half-Heusler ZrIrAs by r²SCAN with spin-orbit coupling -> spin-orbit split-off energy Δ_SO (r2SCAN) 0.672 eV, r2SCAN spin splitting at the valence band maximum 2 meV, r2SCAN spin splitting at the conduction band minimum 0.000 meV, CBM Rashba splitting parameter calculated with r²SCAN 0.00 eV Å, valence-band-edge valley splitting calculated with r²SCAN 0.000 meV
chalcopyrite ZnSiAs2 in No. 122 by r²SCAN with spin-orbit coupling -> spin-orbit split-off energy Δ_SO (r2SCAN) 0.284 eV, r2SCAN spin splitting at the valence band maximum 5 meV, r2SCAN Rashba coefficient α_R at the valence band maximum 0.25 eV Å, single-axis spin fraction at the valence band edge in r²SCAN 50 %, overall single-axis fraction of the VBM spin texture (r2SCAN) 50 %
Lu2AgCuTe4 in No. 8 by r²SCAN with spin-orbit coupling -> spin-orbit split-off energy Δ_SO (r2SCAN) 0.737 eV, r2SCAN spin splitting at the valence band maximum 3 meV, r2SCAN Rashba coefficient α_R at the valence band maximum 0.20 eV Å, single-axis spin fraction at the valence band edge in r²SCAN 100 %, overall single-axis fraction of the VBM spin texture (r2SCAN) 98 %
Li2HgGeTe4 in No. 82 by r²SCAN with spin-orbit coupling -> spin-orbit split-off energy Δ_SO (r2SCAN) 0.811 eV, r2SCAN spin splitting at the valence band maximum 2 meV, r2SCAN Rashba coefficient α_R at the valence band maximum 0.11 eV Å, single-axis spin fraction at the valence band edge in r²SCAN 50 %, overall single-axis fraction of the VBM spin texture (r2SCAN) 50 %
Sr2AlSbO6 in No. 225 by r²SCAN with spin-orbit coupling -> spin-orbit split-off energy Δ_SO (r2SCAN) 0.019 eV, r2SCAN spin splitting at the valence band maximum 0.000 meV, r2SCAN Rashba coefficient α_R at the valence band maximum 0.00 eV Å, r2SCAN spin splitting at the conduction band minimum 0.000 meV, CBM Rashba splitting parameter calculated with r²SCAN 0.00 eV Å
Ba2CdAs2 in Cmc21 by r²SCAN with spin-orbit coupling -> spin-orbit split-off energy Δ_SO (r2SCAN) 0.186 eV, r2SCAN spin splitting at the valence band maximum 1 meV, r2SCAN Rashba coefficient α_R at the valence band maximum 0.09 eV Å, single-axis spin fraction at the valence band edge in r²SCAN 78 %, overall single-axis fraction of the VBM spin texture (r2SCAN) 78 %
Zn5SbTe3Br in No. 1 by r²SCAN with spin-orbit coupling -> spin-orbit split-off energy Δ_SO (r2SCAN) 0.653 eV, r2SCAN spin splitting at the valence band maximum 4 meV, r2SCAN Rashba coefficient α_R at the valence band maximum 0.17 eV Å, single-axis spin fraction at the valence band edge in r²SCAN 97 %, overall single-axis fraction of the VBM spin texture (r2SCAN) 96 %
HgInGaTe4 in No. 82 by r²SCAN with spin-orbit coupling -> spin-orbit split-off energy Δ_SO (r2SCAN) 0.778 eV, r2SCAN spin splitting at the valence band maximum 0.000 meV, r2SCAN Rashba coefficient α_R at the valence band maximum 0.08 eV Å, r2SCAN spin splitting at the conduction band minimum 2 meV, CBM Rashba splitting parameter calculated with r²SCAN 0.33 eV Å
Be3As2 in No. 122 by r²SCAN with spin-orbit coupling -> spin-orbit split-off energy Δ_SO (r2SCAN) 0.329 eV, r2SCAN spin splitting at the valence band maximum 2 meV, r2SCAN Rashba coefficient α_R at the valence band maximum 0.19 eV Å, single-axis spin fraction at the valence band edge in r²SCAN 50 %, overall single-axis fraction of the VBM spin texture (r2SCAN) 50 %
NaMgSb in No. 216 by r²SCAN with spin-orbit coupling -> spin-orbit split-off energy Δ_SO (r2SCAN) 0.596 eV, r2SCAN spin splitting at the valence band maximum 0.000 meV, r2SCAN spin splitting at the conduction band minimum 0.000 meV, CBM Rashba splitting parameter calculated with r²SCAN 0.00 eV Å, valence-band-edge valley splitting calculated with r²SCAN 0.000 meV
LiSrAs in No. 62 by r²SCAN with spin-orbit coupling -> spin-orbit split-off energy Δ_SO (r2SCAN) 0.270 eV, r2SCAN spin splitting at the valence band maximum 0.000 meV, r2SCAN Rashba coefficient α_R at the valence band maximum 0.00 eV Å, r2SCAN spin splitting at the conduction band minimum 0.000 meV, CBM Rashba splitting parameter calculated with r²SCAN 0.00 eV Å
chalcopyrite CuGaTe2 by r²SCAN with spin-orbit coupling -> spin-orbit split-off energy Δ_SO (r2SCAN) 0.560 eV, r2SCAN spin splitting at the valence band maximum 1 meV, r2SCAN Rashba coefficient α_R at the valence band maximum 0.10 eV Å, single-axis spin fraction at the valence band edge in r²SCAN 50 %, r2SCAN spin splitting at the conduction band minimum 0.000 meV
Li2Hg2GeTe5 in No. 1 by r²SCAN with spin-orbit coupling -> spin-orbit split-off energy Δ_SO (r2SCAN) 0.766 eV, r2SCAN spin splitting at the valence band maximum 7 meV, r2SCAN Rashba coefficient α_R at the valence band maximum 0.38 eV Å, single-axis spin fraction at the valence band edge in r²SCAN 93 %, overall single-axis fraction of the VBM spin texture (r2SCAN) 77 %